HSE06 gives the lanthanum-niobium pair (La_Zr–Nb_Zr) in monoclinic zirconium(IV) oxide (space group P2₁/c, no. 14) (lowest-energy structure taken separately for each charge) (remark: the pair may not be bound; the supercell may bias an open shell's anisotropy; not checked against measurements) a formation energy relative to the unstrained crystal at -1.5% hydrostatic volume strain, charge -2, Fermi energy at the valence band edge of 284 meV, a formation energy relative to the unstrained crystal at +1.5% hydrostatic volume strain, charge -2, Fermi energy at the valence band edge of -270 meV, a change in defect formation energy at +2% biaxial strain in the (001) plane for charge state -2, with the Fermi level at the VBM of -613 meV, a change in defect formation energy at -1% strain under uniaxial stress along [100], charge state -2, Fermi level at the VBM of 151 meV and a change in defect formation energy at +1% strain under uniaxial stress along [100], charge state -2, Fermi level at the VBM of -157 meV.

HISS predicts that a single Si vacancy in the near-interface region of Si₂N₂O on (001)-oriented Si (3.5 Å from interface 2 into the Si, bonded to 4 Si atoms) (remark: one site in one model; includes a wider rearrangement of the stack; the carrier is trapped on other atoms nearby; the same calculation in HSE06 missed its lab check) has a -1/-2 trap level above the silicon valence band edge of 1.34 eV.

ωB97M-V/SMD//B3LYP-D4 gives the aqueous cleavage of the Si-N bond of Si(NHSiH3)2F-NHSiH3 (a cluster model of silicon nitride) by water (helped by H3PO4) (3 further explicit waters, etchant at 1 mol/L, associative path) (remark: this method missed its lab check) a Gibbs energy of the seventh transition state relative to the separated reactants, Si-N breaks, 25 °C of 38.8 kJ/mol.

PW6B95-D3(BJ)//ωB97X-D3(BJ) predicts that the homogeneous gas-phase protolytic reaction between MoO₂(OH)Br and H₂O producing MoO₂(OH)₂ and HBr (remark: the same calculation in ωB97M-V missed its lab check on activation energies) has a H(TS) − H(separated reactants) at 298 K on the singlet (S = 0) surface of 48.7 kJ/mol.

CCSD(T)//ωB97X-D3(BJ) gives the gas-phase EI fragmentation pathway RhCl(CO)₃ + e⁻ → [RhCl(CO)₂]⁺ + CO + 2e⁻ (remark: not checked against measurements) a thermochemical onset at 0 K of 10.75 eV.

rev-vdW-DF2 gives the reaction AlH3(N(CH3)3)* → AlH2(N(CH3)3)* + H* on Al-terminated Al3Ti(110) precovered with 7.1 Br per nm² (1.4 nm² cell) (remark: the layer has a lower arrangement that the search missed; the surface itself rearranges; the layer rearranges into a higher form than its reference, and a lower one may exist; the search may have missed a lower arrangement of the layer; may include a further rebuilding of the surface) an aluminum-hydrogen distance in the activated complex (bond being broken) of 2.25 angstrom, an abs(ν_imag) at the TS, rigid slab of 434 cm^-1, a Bader charge on the adsorbate in the transition state (net) of -0.97 e and a ZPE difference between transition state and initial state of -0.08 eV.

HSE06 predicts that S on Si's site next to interstitial O in diamond cubic Si (space group Fd-3m) (in its lowest form at each charge) has a formation energy change ΔE_form of the defect in charge state 0 for a -1.5% hydrostatic change in cell volume of 35 meV, a formation energy change ΔE_form of the defect in charge state 0 for a +1.5% hydrostatic change in cell volume of -37 meV, a formation energy shift for q = 0 under -2% in-plane biaxial strain on (001), energetically preferred orientation of -313 meV, a formation energy shift for q = 0 under +2% in-plane biaxial strain on (001), energetically preferred orientation of -243 meV, a strain-induced shift in formation energy for the lowest-energy defect orientation, uniaxial stress along [110], -1% strain, q = 0 of -118 meV and a strain-induced shift in formation energy for the lowest-energy defect orientation, uniaxial stress along [110], +1% strain, q = 0 of -87 meV.

r²SCAN predicts that an H atom (neighbours In at 1.87 Å (which has 5 O), In at 2.08 Å (6 O); nearest O at 2.58 and 2.59 Å) at interstitial H (charge -1; as H on metal; nearest metals In at 1.9 Å, In at 2.1 Å, Zn at 2.7 Å, Zn at 2.9 Å and In at 3.1 Å) in amorphous indium gallium zinc oxide with an atomic ratio of In:Ga:Zn = 5:1:6 (remark: such values missed their lab check, which had only other elements; a learned potential made the glass; usually not the lowest form at this charge) has a nuclear quadrupole coupling constant C_Q of ²H of 0.053 MHz and an asymmetry parameter η of the electric field gradient tensor of 0.08.

DD-PBE0 on HSE06 geometries gives substitutional osmium on the silicon site (Os_Si) in beta-trisilicon tetranitride (charge +2, spin 1, about Cs symmetry, nucleus: Os with 4 N at 1.81 to 1.89 Å, part of the defect and with the most spin) (remark: the ground state is unsure) a net spin within the atom's Voronoi cell of 1.046 electrons.

HSE06-D3(BJ)//r²SCAN+rVV10 predicts that a neutral Sb atom on As's site in clean GaAs(001)-c(4×4)β, strained by −3.0% in its plane (1.20 nm² slab cell) (remark: r2SCAN+rVV10 missed its lab check) has a 8th-to-top-layer segregation energy (negative if favourable) of -0.89 eV, a segregation energy from the eighth atomic layer to the second atomic layer (a fourfold site next to two anions) (negative if favourable) of -0.40 eV, a segregation energy from the eighth atomic layer to the second atomic layer (a threefold site next to one anion) (negative if favourable) of -0.54 eV, an E_seg(8→4) (negative = favourable) of -0.17 eV and an energy change on moving the substituent from the eighth atomic layer to the sixth (negative if favourable) of 0.03 eV.

HSE06-D3(BJ)//r²SCAN+rVV10 gives the etch step (*Ge)2(*GeF)GeF + Cl2(g) → (*Ge)2GeClF + *GeClF (Cl2 breaking the Ge-Ge dimer bond) on Ge(100)(2×1) with two F atoms per dimer (one on each Ge) (periodic slab with a lateral area of 1.28 nm²) (remark: not checked against measurements) an adsorption energy of the pre-reaction complex (negative if exothermic) of -0.21 eV and an energy change on forming the product from the separated reactants of -3.30 eV.

rev-vdW-DF2 predicts that the reaction Al(CH3CH(CH2)CH3)2(Me-amd)* → Al(CH3CH(CH2)CH3)(Me-amd)* + CH3CH(CH2)CH3* on Al/Ru-terminated RuAl(110) (Me-amd: N,N'-dimethylacetamidinate) (remark: this method puts whole depositions too far uphill) has an energy of reaction with all species adsorbed separately of -0.46 eV.

HSE06-D3(BJ)//r²SCAN+rVV10 with a ωB97M-V cluster correction predicts that the etch step (*O)3Si(OH) + HF(g) + NH3(g) → (*O)2SiF(OH) + *OH + NH3(g) (HF breaking the Si-O back bond, with NH3 as the proton's relay) on amorphous SiO2 with 1.4 free OH per nm² (at the Si that starts bonded to O at 1.62, O at 1.64, O at 1.64 and O at 1.66 Å, whose 1.66 Å bond breaks, 1.45 nm² cell) (remark: not checked against measurements; one patch of a glass that a learned potential made; one site of one small amorphous model; the surface is metastable, as it has a lower form) has an E_coads (both molecules before reaction, negative when bound) of -2.00 eV, a reaction energy ΔEr (free reactants → free products) of -2.13 eV, an energy of the adsorbed products relative to the separated reactants of -2.81 eV and a desorption energy E_des of the volatile product of 0.67 eV.

r²SCAN predicts that a Ga atom (bonded to 4 O; to 5 O without the defect; 2.28 Å from the defect) at an O vacancy (charge +2; the missing O was bonded to 1 In, 2 Ga and 1 Zn; nearest metals In at 2.2 Å, Ga at 2.3 Å, Ga at 2.3 Å, Zn at 2.4 Å and Ga at 3.2 Å) in amorphous indium gallium zinc oxide with an atomic ratio of In:Ga:Zn = 1:2:1 (remark: such values missed their lab check; a learned potential made the glass; includes a lasting rearrangement of the glass) has a ⁷¹Ga quadrupolar coupling constant C_Q of -9.9 MHz and an asymmetry parameter η of the electric field gradient tensor of 0.75.

HSE06 on r²SCAN geometries gives the nearest metal to an H on metal at an O vacancy holding one H (charge +1) in amorphous Ga-Zn-O with Ga:Zn = 1:2 (remark: such values missed their lab check; a learned potential made the glass; some sites include a lasting rearrangement of the glass) a ⁶⁷Zn QCC magnitude (C_Q), avg. of 5 sites where the metal is Zn of 18.0 MHz, a ⁶⁷Zn C_Q magnitude (min of 5 Zn sites) of 13.6 MHz, a maximum absolute nuclear quadrupole coupling constant C_Q of zinc-67 among 5 sites where that atom is zinc of 20.5 MHz, a spread (1 s.d.) in the absolute value of the nuclear quadrupole coupling constant C_Q of ⁶⁷Zn among 5 sites where the atom is zinc of 3.1 MHz, a magnitude of the ⁷¹Ga quadrupole coupling constant C_Q, averaged over 16 sites where the metal is Ga of 17.7 MHz and an absolute ⁷¹Ga C_Q (lowest of 16 sites where that metal is Ga) of 9.2 MHz.

r²SCAN predicts that cubic SrTiO₃:W (Pm-3m) with W_Ti on 3.7% of Ti sites, 6.2×10²⁰ cm⁻³ (periodic array of neutral dopants, at the undoped r2SCAN lattice, site symmetry m-3m) (remark: not checked against measurements) has a mean NN distance dNN of W of 1.920 angstrom, a distance of W from the ideal lattice position of 0.00 angstrom and a mean nearest-neighbour distance at the substitution site in the pristine host of 1.953 angstrom.